Calculations on the (001) facet of tetragonal lanthanum niobate (film thickness 11.7 Å) with r2SCAN meta-GGA yield a γ_surf of 0.81 J m-2.

Calculations on the (10-10) facet of aluminum indium oxide AlInO3 in #194 (film thickness 5.7 Å) with rev-vdW-DF2 (remark: doubtful: it includes the strain energy of another functional's geometry) yield a γ_surf of 1.04 J m-2.

With PET-MAD-S 1.6 (machine-learned potential), we obtain for the (001) facet of Ti-Ag compound Ti2Ag in #139 (film thickness 11.9 Å) a γ_surf of 3.10 J m-2.

Calculations on the (100) surface of NbCrC in P4/nmm (6.2 Å film) with SevenNet-l3i5 (machine-learned potential) yield a γ_surf of 2.69 J m-2.

Calculations on the (111) facet of L12 Fe3Pt in #221 (film thickness 8.6 Å) with revPBE (remark: doubtful: it includes the strain energy of another functional's geometry) yield a γ_surf of 1.72 J m-2.

Calculations on the (11-20) facet of 4H-zinc sulfide (film thickness 9.5 Å) with PET-MAD-S 1.6+D3(BJ) (machine-learned potential) yield a γ_surf of 0.68 J m-2.

With DFT (PBEsol), we obtain for the (110) facet of B2 cobalt aluminide (film thickness 7.9 Å) (remark: doubtful: it includes the strain energy of another functional's geometry) a γ_surf of 2.41 J m-2.

Calculations on the (11-20) surface of LiCuClBr in P3m1 (7.8 Å film) with DFT (PBEsol) yield a γ_surf of 0.10 J m-2.

Calculations on the (100) facet of C54 titanium digermanide in #70 (film thickness 5.0 Å) with DFT (PBEsol) yield a γ_surf of 1.65 J m-2.

With MACE-MPA-0 (machine-learned potential), we obtain for the (100) surface of W2FeB2 in Immm (6.3 Å film) a γ_surf of 3.96 J m-2.

Calculations on the (100) facet of Ta-Ni-Al compound TaNiAl2 in #119 (film thickness 5.7 Å) with PET-OMat-S (machine-learned potential) yield a γ_surf of 1.85 J m-2.

With DFT (PBEsol), we obtain for the (101) facet of nickel(II) sulfide in #131 (film thickness 5.7 Å) a γ_surf of 0.48 J m-2.

With DFT (PBEsol), we obtain for the (11-20) surface of YScInN3 in P3m1 (8.3 Å film) a γ_surf of 2.21 J m-2.

Calculations on the (11-20) surface of In2NP in P3m1 (7.6 Å film) with PBEsol+D3(BJ) (remark: doubtful: it includes the strain energy of another functional's geometry) yield a γ_surf of 0.83 J m-2.

Calculations on the (010) facet of LiAsSe2 in #9 (film thickness 10.8 Å) with revPBE+D3(BJ) (remark: doubtful: it includes the strain energy of another functional's geometry) yield a γ_surf of 0.49 J m-2.

With RPBE, we obtain for the (001) facet of tantalum diarsenide in #12 (film thickness 20.2 Å) (remark: doubtful: it includes the strain energy of another functional's geometry) a γ_surf of 1.58 J m-2.

With DFT (PBE), we obtain for the (11-20) facet of WSiC2 in #186 (film thickness 4.7 Å) a γ_surf of 1.97 J m-2.

Calculations on the (100) facet of cadmium antimonide in #61 (film thickness 12.8 Å) with PET-MAD-S 1.6 (machine-learned potential) yield a γ_surf of 0.40 J m-2.

With SevenNet-l3i5 (machine-learned potential), we obtain for the (001) surface of Mo in Im-3m (11.0 Å film) a γ_surf of 3.58 J m-2. Experiment gives Mo (bcc, Im-3m) a mean surface energy of 2.2 J/m².

Calculations on the (100) facet of epsilon-dititanium nitride in #136 (film thickness 5.0 Å) with SevenNet-l3i5 (machine-learned potential) yield a γ_surf of 1.88 J m-2.

Calculations on the (0001) facet of β-germanium nitride (film thickness 4.7 Å) with DFT (PBEsol) (remark: doubtful: it includes the strain energy of another functional's geometry) yield a γ_surf of 2.22 J m-2.

Calculations on the (010) facet of In2AlPSb2 in #8 (film thickness 6.6 Å) with PET-OMAD-S (machine-learned potential) yield a γ_surf of 0.56 J m-2.

With DFT (PBE), we obtain for the (001) facet of arsenopyrite-type RuSbTe (film thickness 12.1 Å) (remark: doubtful: it includes the strain energy of another functional's geometry) a γ_surf of 0.91 J m-2.

With DFT-LDA, we obtain for the (100) facet of Ga3AsSb2 in #119 (film thickness 4.2 Å) (remark: doubtful: it includes the strain energy of another functional's geometry) a γ_surf of 0.57 J m-2.

With r2SCAN+rVV10, we obtain for the (100) facet of Ag-In-Cu-Sn compound AgInCuSn in #31 (film thickness 6.2 Å) (remark: doubtful: it includes the strain energy of another functional's geometry) a γ_surf of 0.87 J m-2.

Calculations on the (001) surface of Au4Ag in C2/m (18.4 Å film) with EAM (force field) yield a γ_surf of 1.28 J m-2.

With MACE-MPA-0 (machine-learned potential), we obtain for the (100) facet of Pd-Ni compound PdNi5 in #12 (film thickness 15.1 Å) a γ_surf of 2.50 J m-2.

Calculations on the (110) facet of cubic indium nitride (film thickness 7.1 Å) with PET-OMAD-S+D3(BJ) (machine-learned potential) yield a γ_surf of 1.80 J m-2.

Calculations on the (001) facet of FeB-type titanium monosilicide in #62 (film thickness 5.0 Å) with WC (remark: doubtful: it includes the strain energy of another functional's geometry) yield a γ_surf of 2.69 J m-2.

With MACE-MPA-0 (machine-learned potential), we obtain for the (010) facet of ZnSiS3 in #9 (film thickness 22.2 Å) a γ_surf of 0.37 J m-2.

With DFT (PBE), we obtain for the (111) facet of L12 Pt3Zn in #221 (film thickness 4.5 Å) (remark: doubtful: it includes the strain energy of another functional's geometry) a γ_surf of 1.41 J m-2.

With DFT (PBEsol), we obtain for the (100) facet of niobium tungsten silicide NbWSi4 in #65 (film thickness 6.8 Å) a γ_surf of 2.42 J m-2.